[HSE06] Au2CuZn4 [R-3m, No. 166]: DOS within ~0.2 eV of EF = 0.245 states/eV per atom
[HISS] Ag3AsS4 [I-42m, No. 121]: calculated energy band gap = 2.26 eV